When a Zn atom (bonded to 4 O; to 5 O without the defect; 3.72 Å from the defect) at interstitial H (charge -1; as a hydroxyl; nearest metals Ga at 2.4 Å, Zn at 2.5 Å, In at 3.1 Å, Ga at 3.4 Å and Zn at 3.6 Å) in amorphous InGaZnO4 of low density (5.53 g/cm³) is calculated with DFT-r2SCAN (remark: such values missed their lab check; a learned potential made the glass; metals trap two of the electrons, and in HSE06 such forms are almost never as stable as charge +1; includes a lasting rearrangement of the glass; the sign means little, as η is near 1), the ⁶⁷Zn quadrupolar coupling constant C_Q is -20.8 MHz and the electric field gradient asymmetry parameter is 0.93.
We ran transition-state theory on HSE06-D3(BJ)//r²SCAN+rVV10 on bis(cyclopentadienyl)dihydridomolybdenum adsorbed on a full inhibitor layer of aniline (bound by aniline + OH* → C6H6N* + H2O; 4.5 per nm²) on a-Al2O3 (7.2 OH/nm²) (1.11 nm² supercell, gas pressure 10 Pa) (remark: not checked against measurements; one patch of a glass that a learned potential made; the slab has a lower form; with estimated vibrations) and found that its log₁₀ of the equilibrium fractional surface coverage of the undissociated molecule at 250 °C, reactions excluded is -8.7.
We ran r²SCAN+rVV10 on the reaction [C2H3O2]* + HfCp2Cl2 → Cl* + [C2H3O2]Hf(C5H5)2Cl (HfCp2Cl2 = dichlorobis(cyclopentadienyl)hafnium) at a full inhibitor layer of acetic acid (bound by AcOH + OH* → C2H3O2* + H2O; 3.4 per nm²), less one molecule per cell, on a-SiO2 (4.1 OH/nm²) (1.45 nm² surface unit cell) (remark: one patch of a glass that a learned potential made; the slab has a lower form) and found that its transition-state Hf–O distance (reacting atoms) is 2.19 angstrom, its transition-state Cl–Si distance (reacting atoms) is 2.16 angstrom, its transition-state Hf–Cl distance (reacting atoms) is 2.96 angstrom and its transition-state O–Si distance (reacting atoms) is 2.26 angstrom.
We ran HISS on a Si vacancy close to the SiO2/4H-SiC interface, SiO2 covering both polar faces of the 4H-SiC (site bound to 4 C in 4H-SiC, 6.4 Å from interface 2, where its (000-1) carbon face meets SiO2) (remark: one site in one model; the same calculation in HSE06 missed its lab check) and found that its U_eff = E(q+1) + E(q−1) − 2E(q) at q = -2 is 0.33 eV and its U_eff = E(q+1) + E(q−1) − 2E(q) at q = -3 is 0.49 eV.
When an N vacancy in an m-HfO2(010) stack contacted on both sides by TiN(001) electrodes (electrode surface layer at interface 1, local coordination 5×Ti, areal concentration 9.4×10¹³ cm⁻²) is calculated with LAK (remark: one site in one model; not checked against measurements), the E_f(EF,electrode) relative to molecular N2 is 3.13 eV.
We ran rev-vdW-DF2 on NH2 adsorbed on the (100) facet of RuAl with Al as the terminating layer and found that its d(N_ads–Al_surf), shortest is 2.04 angstrom and its r(N–H) within the adsorbate is 1.03 angstrom.
We ran LDA on r²SCAN+rVV10 geometries on a substrate-free alpha-Al2O3 film (R-3c corundum) with (10-10) orientation and 8 layers of cations (indexed on a 4.8 × 4.8 × 13.0 Å cell, 2×1 cell, bare, doped with 2 Mg for Al and 1 O vacancy per 123 Å² cell, dopants in the middle layers) (remark: not checked against measurements) and found that its solution energy (taking up rock-salt MgO and giving off corundum) is 0.858 eV per Mg and its absolute change in vacuum-level offset upon doping is 0.08 eV.
When CoP2 (P21/c) is calculated with RPBE//rev-vdW-DF2 (remark: not checked against measurements), the formation energy per atom (from solid Co and black phosphorus) is -0.52 eV/atom.
When the step in which adsorbed CH2C(C)C(CH)CH2 and adsorbed O react to give adsorbed CH2C(C)C(C)CH2 and adsorbed OH on Ru(10-15) is calculated with r²SCAN+rVV10//rev-vdW-DF2 (remark: not checked against measurements), the ΔEr (each adsorbed species calculated separately) is -0.06 eV.
When zirconium substituting for silicon (ZrSi) in β-silicon nitride (net magnetization 1 μB (q = -1), 0 μB (q = -2)) is calculated with DFT-r2SCAN, the offset ΔQ of the potential energy curve minima for charge states -1 and -2 is 2.23 amu^½ Å and the max. atomic displacement, -1/-2 is 0.22 angstrom.
We ran DD-PBE0 on HSE06 geometries on platinum substituting for zinc (PtZn) in zinc oxide (charge +2, spin 1, about C3v symmetry, nucleus: O with 4 Zn at 1.94 to 1.98 Å, 4.97 Å from the atom with the most spin, mean of 6 alike) (remark: the ground state is unsure) and found that its ¹⁷O Fermi contact term is -1.46 MHz, its A_dip(¹⁷O) (A∥ = A_iso + 2A_dip) is -0.84 MHz, its nuclear quadrupole coupling constant of ¹⁷O is -0.38 MHz and its Voronoi atomic spin population ρ is 0.009 electrons.
We ran transition-state theory on optB88-vdW//r²SCAN+rVV10 (no better than guessing on published processes) on the initial uptake of (cyclopentadienyl)tris(dimethylamido)hafnium after the inhibitor aniline (100 Pa; a layer with a one-molecule gap in each cell wherever it stays) on clean Cu(111) vs. amorphous SiO2 with 4.1 OH/nm² (at 10 Pa precursor) (remark: r2SCAN+rVV10 missed its lab check on sticking probabilities; first steps on ideal surfaces, not a film's selectivity; one patch of a glass that a learned potential made; the slab has a lower form; this approach missed its lab check on selectivity; uptake on Cu(111) is rough) and found that its log10 of the ratio of the uptake rate on Cu(111) to that on SiO2 at 150 °C is -0.1, its log10 of the ratio of the uptake rate on Cu(111) to that on SiO2 at 250 °C is -0.8 and its log10 of the ratio of the uptake rate on Cu(111) to that on SiO2 at 350 °C is -1.6.
When AlMe3 adsorbed on Si(111), with one OH on each top Si atom (undissociated, 0.87 molecules/nm²) is calculated with r²SCAN+rVV10 (remark: an idealized termination; some Bader basins are ill defined), the Q_Bader(adsorbate), net is 0.07 e.
We ran r²SCAN on HSE06 geometries on C on O's site next to a vacancy of O in HfO2 (Pca21) (charge -1, spin 1/2, on the O site with 3 Hf at a mean 2.10 Å and the O site with 4 Hf at a mean 2.18 Å, about C1 symmetry, nucleus: O with 3 Hf at 2.05 to 2.17 Å, 3.74 Å from the atom with the most spin) (remark: this charge is never the stable one; the electron may be partly the host's own) and found that its nuclear quadrupole coupling constant of ¹⁷O is 1.53 MHz and its Voronoi atomic spin population ρ is 0.040 electrons.
We ran B2GP-PLYP-D3(BJ)//ωB97X-D3(BJ) on the gas-phase ionizing electron–CH2CHO collision yielding H + CHCHO⁺ + 2e with the ion in a rearranged structure (parent molecule: vinoxy radical) (remark: not checked against measurements) and found that its 0 K thermochemical threshold energy is 10.92 eV.
When an O vacancy near the interface of the (001) face of monoclinic HfO2 on amorphous SiO2 (0.2 Å into the monoclinic HfO2 from interface 1, total charge +2, reaction: H in the O vacancy + H on a nearby anion → the vacancy + H2) is calculated with DFT-HSE06 (remark: one path at one site in one model; the bonds that change differ from those named; may include a change elsewhere in the stack; more than one step, with one saddle converged; not checked against measurements), the forward reaction barrier is 2.52 eV and the reverse reaction barrier is 4.18 eV.